Computed values

Pb4Hf3O10 (space group I4/mmm), on the lattice of Ba4Hf3O10 by r²SCAN → mean electron effective mass 0.42 electron masses
CaSnC2O6 (space group R-3), -1.5% biaxial strain in the (0001) plane by r²SCAN → mean electron effective mass 1.11 electron masses